DFT results

At the hybrid DFT (HSE06) level, a germanium–oxygen divacancy (V_Ge–V_O) in rutile germanium dioxide (charge -1, spin 1/2, about Cs symmetry, nucleus: Ge with 6 O at 1.87 to 1.95 Å, 3.36 Å from the atom with the most spin) shows a quadrupole coupling eQVzz/h of ⁷³Ge of 17.5 MHz, a field-gradient asymmetry η of 0.84 and a net spin on the atom (in its Voronoi cell) of 0.000 electrons.